Calculated properties

| compound | system | theory | remark | result |
|---|---|---|---|---|
| the transition state of the gas-phase protolysis NiCp(NO) + N2H4 → Ni(NH2NH)(NO) + CpH | singlet path | ωB97X-D3(BJ) | spin-contaminated | Ni-C distance (breaking bond) 2.19 Å; Ni-C Mayer bond order (breaking bond) 0.67; H-N distance (breaking bond) 1.57 Å; H-N Mayer bond order (breaking bond) 0.24; Ni-N distance (forming bond) 1.89 Å; Ni-N Mayer bond order (forming bond) 0.73 |
| the product complex of the gas-phase protolysis Ni(CH2CHCH2)Cp + (CH3)3CNH2 → Ni((CH3)3CNH)Cp + CH3CHCH2 | singlet | ωB97X-D3(BJ) | - | Ni-C distance (bond that the reaction breaks) 2.04 Å; Ni-C Mayer bond order (bond that the reaction breaks) 1.18; H-N distance (bond that the reaction breaks) 4.34 Å; H-N Mayer bond order (bond that the reaction breaks) 0.00; Ni-N distance (bond that the reaction forms) 1.88 Å; Ni-N Mayer bond order (bond that the reaction forms) 0.86 |